DFT results

| crystal | symmetry | system | functional | remark | result |
|---|---|---|---|---|---|
| Li2TaNbO6 | R3, #146 | +0.75% biaxial strain in the (11-20) plane | PBEsol | - | hole mass (harmonic mean over directions) 1.937 m_e; energy relative to the unstrained cell 0.782 meV/atom; mean in-plane stress, positive in tension 1.971 GPa |
| KCu2NbSe4 | Ama2 | at 2 GPa | SCAN | doubtful | hole mass (harmonic mean over directions) 0.981 m_e |
| Ga5P2As2Sb | I-4m2 | - | LDA | - | hole mass (harmonic mean over directions) 0.109 m_e; shear modulus (Hill average) 45.41 GPa; Young's modulus (Hill average) 113.4 GPa; elastic constant C11 145.7 GPa; elastic constant C12 26.65 GPa |
| MgZnO2 | P3m1 | - | PBEsol+U | - | hole mass (harmonic mean over directions) 0.818 m_e |
| PbGeO2 | Cm | - | GLLB-SC | - | hole mass (harmonic mean over directions) 2.719 m_e |
| Mg2ZnO3 | P-3m1, #164 | +2.4% biaxial strain in the (0001) plane, other dimensions held | r2SCAN | - | hole mass (harmonic mean over directions) 1.134 m_e; energy relative to the unstrained cell 13.48 meV/atom; mean in-plane stress, positive in tension 9.520 GPa |
| KCuO | I4/mmm | - | PBEsol | doubtful | hole mass (harmonic mean over directions) 4.243 m_e |
| Ca2ZrTiO6 | P4/mmm, #123 | - | PBE | doubtful | hole mass (harmonic mean over directions) 1.316 m_e |
| ZrSi2C3 | P3m1, #156 | on the lattice of TiSi2C3 | PBE | - | hole mass (harmonic mean over directions) 1.806 m_e |
| HfZrSnGeO8 | Pm | -1.5% uniaxial strain along [001], other dimensions held | PBEsol | - | hole mass (harmonic mean over directions) 1.709 m_e; energy relative to the unstrained cell 2.547 meV/atom; uniaxial stress, positive in tension -4.170 GPa |
| Mg3Zn3Al4N8 | C2, #5 | +3% uniaxial strain along [010] | r2SCAN | doubtful | hole mass (harmonic mean over directions) 1.206 m_e |
| YAlO3 | R-3 | - | PBE | - | hole mass (harmonic mean over directions) 1.637 m_e |